Computed values

Q: What does r2SCAN give for Fe₃CaO₄ in No. 167?
A: The magnetization M is 0.00 μB/atom.